At the HSE06-D3(BJ)//r²SCAN+rVV10 level, the etch step (*Si)2SiCl2 + F2(g) → (*Si)SiCl2F + *SiF (F2 breaking the Si-Si back bond; once the site has reacted with 1 Cl2) on (111) surface of silicon with one Cl atop every top-layer Si atom (1.15 nm^2 surface supercell) (remark: r2SCAN+rVV10 missed its lab check on barriers; a lower path may exist; a structure isn't fully relaxed; an adsorbed atom starts beneath the surface; includes the strain of a crowded layer) shows an intrinsic barrier from the adsorbed state of 0.79 eV, a transition state energy with respect to the separated reactants of 0.77 eV and a max_(i<j) (Ej − Ei) along the reaction path of 0.79 eV.